First-principles data

| compound | space group | case | theory | remark | result | experimental value |
|---|---|---|---|---|---|---|
| Cr2Ti3NbN6 | P3m1 | neutral Ti vacancy (site 3 of 3), 48-atom cell, from the pure elements | SevenNet-0 (machine-learned potential) | - | formation energy 3.59 eV | - |
| Na2TcI6 | R-3 | sheet, 3 layers | r2SCAN+rVV10 | - | cleavage energy Ecl 0.24 J m-2 | - |
| Ru3CuAl4 | Pmmm | neutral Al-on-Ru antisite (8-fold site), 32-atom cell, from the pure elements | HSE06 | doubtful: it includes the strain energy of another functional's geometry | formation energy 1.98 eV | - |
| tetragonal Ga₃CuBa₂Ge₄ | P4̄m2, No. 115 | neutral hydrogen at an interstitial site (Hᵢ), 30-atom cell, from the pure elements | PET-OMat-S (machine-learned potential) | - | formation energy 0.19 eV | - |
| monoclinic CuCa₂Ge₂ | C2/m, No. 12 | - | PBEsol | - | bulk modulus K 62 GPa | - |
| tetragonal Pd₈Pt₄Ti₃Zr | I4/mmm, No. 139 | - | EAM (force field) | - | bulk modulus K 176 GPa | - |
| Zr2Sn | I4/mcm | (101) surface, 10.9 Å film | HISS | - | calculated bandgap 0.00 eV | - |
| cubic GaN | - | substitutional nickel on the gallium site (Ni_Ga), 1 in 16 | HSE06 | - | calculated largest energy gap near the Fermi level 2.345 eV; calculated energy gap between occupied and unoccupied states 2.345 eV; total spin moment ms of the cell 3 Bohr magnetons; maximum local spin moment 1.892 Bohr magnetons | undoped GaN (zincblende, F-43m): band gap = 3.3 eV (0 K, direct) |
| monoclinic Tl₂ScSbTe₄ | P2/m, No. 10 | substitutional cadmium on the thallium site (Cd_Tl) (site 1 of 2), 1 in 8 | r2SCAN | - | a-axis length 7.616 Å; unit cell dimension b 4.347 Å; c-axis length 8.273 Å; mean dopant–neighbour distance over the 6 closest atoms 3.257 Å; change in average atomic volume -1.605 % | - |
| hexagonal AlIrLu | P6̄2m, No. 189 | - | TASK | - | DOS within ~0.2 eV of EF 0.502 states/eV per atom | - |
| gamma AlTi | - | substitutional molybdenum on the aluminum site (Mo_Al), 1 in 16 | PET-OMat-S (machine-learned potential) | - | substitution energy E_sub 0.63 eV | - |
| orthorhombic Al₅Ge | Cmmm, No. 65 | neutral aluminum antisite on the germanium site (Al_Ge), 36-atom cell | LDA | - | DOS within ~0.4 eV of EF 0.401 states/eV per atom | - |
| Ba2CaB2Se5S | P1 | - | HSE06 | - | formation energy -1.34 eV per atom | - |
| orthorhombic NbLi₃O₄ | Pmn2₁, No. 31 | - | r2SCAN+D3(BJ)-ATM | - | electron effective mass m* 3.44 m_0 | - |
| tetragonal NbCs₂SBr₅ | I4mm, No. 107 | neutral vacancy on the bromine sublattice (V_Br) (site 1 of 2), 36-atom cell, from the pure elements | r2SCAN | - | formation energy 1.57 eV | - |
| Ta3Ti2Ru7 | P-3m1 | - | PET-OMat-S (machine-learned potential) | - | V/N 15.9 Å³ per atom | - |
| monoclinic WNiO₄ | P2/c, No. 13 | substitutional antimony on the tungsten site (Sb_W), 1 in 4 | HSE06 | not the ground state | calculated energy gap between occupied and unoccupied states 1.250 eV; total spin moment ms of the cell 7 Bohr magnetons; maximum local spin moment 1.750 Bohr magnetons | - |
| monoclinic Sc₆Se₅S | C2/m, No. 12 | (010) surface plane, 5.7 Å film | HSE06 | - | workfunction 2.88 eV | - |
| orthorhombic AlZnY₂ | Amm2, No. 38 | substitutional lithium on the zinc site (Li_Zn), 1 in 6 | r2SCAN | - | a-axis length 4.453 Å; unit cell dimension b 3.796 Å; c-axis length 11.51 Å; mean dopant–neighbour distance over the 2 closest atoms 2.751 Å; change in average atomic volume 0.783 % | - |
| tetragonal Pt₄BaB₄ | I4/m, No. 87 | substitutional gallium on the boron site (Ga_B), 1 in 12 | LDA | doubtful: it includes the strain energy of another functional's geometry | substitution energy E_sub 0.28 eV | - |
| hexagonal RhSrAs | P6₃/mmc, No. 194 | - | PBEsol | - | DOS within ~0.4 eV of EF 0.765 states/eV per atom | - |
| monoclinic CoTeBr | C2/m, No. 12 | - | HISS | - | calculated bandgap 1.41 eV | - |
| monoclinic Sn₂Au₃Pd₂ | C2/m, No. 12 | (001) surface plane, 7.7 Å film | HSE06 | - | calculated bandgap 0.00 eV | - |
| triclinic TlHg₂CsTe₃Se | P1, No. 1 | - | PET-MAD-S 1.6+D3(BJ) (machine-learned potential) | - | modulus of rigidity (Hill average) 7.76 GPa; VRH Young's modulus 19.68 GPa; highest Γ-point phonon frequency of the simulation cell 221.6 cm^-1; alloy formation enthalpy from the I222 parent compounds CsHg₂TlTe₄ and CsHg₂TlSe₄ 3.681 meV/atom; polycrystalline Poisson's ratio ν (Hill average) 0.269; polycrystalline longitudinal elastic wave velocity vl 1.958 km/s | - |
| tetragonal PdSr₂ | I4/mcm, No. 140 | (101) surface plane, 5.1 Å film | PET-OMAD-S (machine-learned potential) | - | surface formation energy 0.38 J m-2 | - |
| tetragonal CuPt₂Mo | P4/mmm, No. 123 | - | HSE06 | - | DOS within ~0.4 eV of EF 0.441 states/eV per atom | - |
| tetragonal ordered Hf₀.₂₅Zr₀.₇₅O₂ | I4̄2m, No. 121 | neutral lithium at an interstitial site (Liᵢ), 24-atom cell | r2SCAN | - | calculated largest energy gap near the Fermi level 3.848 eV; calculated energy gap between occupied and unoccupied states 0.269 eV | - |
| Ga2Al2NP3 | R3m | (11-20) surface, 7.3 Å film | r2SCAN+D3(BJ) | - | E_vac − E_CBM 3.82 eV | - |
| orthorhombic NiCa₂ | Cmcm, No. 63 | (001) surface plane, 4.0 Å film | PBEsol | - | DOS within ~0.2 eV of EF 0.698 states/eV per atom | - |
| trigonal TaCs₂Br₆ | P3̄m1, No. 164 | - | WC | - | stiffness matrix element C33 20.63 GPa; stiffness matrix element C44 3.61 GPa; polycrystalline Poisson's ratio ν (Hill average) 0.279; polycrystalline longitudinal elastic wave velocity vl 2.088 km/s; speed of sound (shear waves, polycrystal) 1.157 km/s; ΘD (elastic) 119.9 K | - |
| monoclinic GaAl₃In₄N₂As₆ | Cm, No. 8 | - | r2SCAN | - | DOS within ~0.4 eV of EF 0.048 states/eV per atom; alloy formation enthalpy from the Pmm2 parent compounds In₂Al₂NAs₃ and In₂Ga₂NAs₃ 0.658 meV/atom | - |
| tetragonal Pd₄Ti₃ | I4/mmm, No. 139 | (101) surface plane, 9.6 Å film | PBEsol | - | DOS within ~0.2 eV of EF 0.776 states/eV per atom | - |